DFT results

RPBE on rescaled rev-vdW-DF2 geometries run on S_Rh defect 3.7 Å below the Rh(100) surface (remark: the same calculation in rev-vdW-DF2 missed its lab check on pure metals) finished: substitution energy (S taken from gaseous H2S minus H2, Rh returned to solid Rh) = 1.60 eV
BEEF-vdW on rescaled rev-vdW-DF2 geometries run on substitutional Ge at the Sc site 2.6 Å below the Al/Sc-terminated Al3Sc(111) surface (remark: the same calculation in rev-vdW-DF2 missed its lab check on pure metals) finished: substitution energy (Ge taken from solid Ge, Sc returned to solid Sc) = 2.56 eV, segregation energy (from the like site 4.9 Å deep, negative if this site is favored) = -0.46 eV
r²SCAN+rVV10 on rescaled rev-vdW-DF2 geometries run on Al-terminated Al3Ta(110) with one Al atom in the surface plane replaced by Pt (remark: the same calculation in rev-vdW-DF2 missed its lab check on pure metals) finished: substitution energy (Pt taken from solid Pt, Al returned to solid Al) = -0.61 eV, segregation energy (from the like site 5.3 Å deep, negative if this site is favored) = 0.08 eV
r²SCAN+rVV10 on rescaled rev-vdW-DF2 geometries run on I in place of one Ni atom 4.2 Å below the Al/Ni-terminated NiAl(110) surface (remark: the same calculation in rev-vdW-DF2 missed its lab check on pure metals) finished: substitution energy (I taken from gaseous HI minus ½ H2, Ni returned to ferromagnetic solid Ni) = 6.76 eV
BEEF-vdW on rescaled rev-vdW-DF2 geometries run on Sn in place of one Si atom in the top plane of the Si-terminated MnP-type RhSi(011) surface, b < a < c setting (remark: the same calculation in rev-vdW-DF2 missed its lab check on pure metals) finished: substitution energy (Sn taken from solid α-Sn, Si returned to solid Si) = 0.16 eV, segregation energy (from the like site 4.2 Å deep, negative if this site is favored) = -1.46 eV
RPBE on rescaled rev-vdW-DF2 geometries run on Ru_W defect 4.4 Å below the W(110) surface (remark: the same calculation in rev-vdW-DF2 missed its lab check on pure metals) finished: substitution energy (Ru taken from solid Ru, W returned to solid W) = 0.76 eV
rev-vdW-DF2 run on substitutional Mo at the Si site 3.0 Å below the Co/Si-terminated CoSi(100) surface (remark: this method missed its lab check on pure metals; the clean slab may be magnetic) finished: substitution energy (Mo taken from solid Mo, Si returned to solid Si) = 1.96 eV
rev-vdW-DF2 run on Ga_Ta defect 4.6 Å below the Ta(110) surface (remark: this method missed its lab check on pure metals) finished: substitution energy (Ga taken from gaseous GaH3 minus 3/2 H2, Ta returned to solid Ta) = -1.74 eV
r²SCAN+rVV10 on rescaled rev-vdW-DF2 geometries run on Ag in place of one Si atom in the top plane of the Si-terminated tetragonal MoSi2(112) surface (remark: the same calculation in rev-vdW-DF2 missed its lab check on pure metals) finished: substitution energy (Ag taken from solid Ag, Si returned to solid Si) = 0.85 eV, segregation energy (from the like site 4.4 Å deep, negative if this site is favored) = -2.36 eV
BEEF-vdW on rescaled rev-vdW-DF2 geometries run on substitutional F at the Ti site 0.4 Å below the Si/Ti-terminated TiSi(210) surface, axes b < c < a, F relaxes off the site (remark: the same calculation in rev-vdW-DF2 missed its lab check on pure metals) finished: substitution energy (F taken from gaseous HF minus ½ H2, Ti returned to solid Ti) = 1.14 eV, segregation energy (from the like site 5.1 Å deep, negative if this site is favored) = -2.97 eV
BEEF-vdW on rescaled rev-vdW-DF2 geometries run on Si-terminated TaSi2(10-12) surface with one Si atom at 4.2 Å depth replaced by Ge (remark: the same calculation in rev-vdW-DF2 missed its lab check on pure metals) finished: substitution energy (Ge taken from solid Ge, Si returned to solid Si) = 0.58 eV
rev-vdW-DF2 run on Br in place of one Si atom in the top plane of the Si-terminated ZrSi2(021) surface, axes c < a < b, Br relaxes off the site (remark: this method missed its lab check on pure metals) finished: substitution energy (Br taken from gaseous HBr minus ½ H2, Si returned to solid Si) = -1.97 eV, segregation energy (from the like site 5.6 Å deep, negative if this site is favored) = -4.21 eV